Simulation summary

According to DFT-PBEsol, Ca replacing In in InNTi₂ MAX phase (1-in-8 replacement) has a DOS near E_F (about ±0.4 eV) of 0.586 states/eV per atom.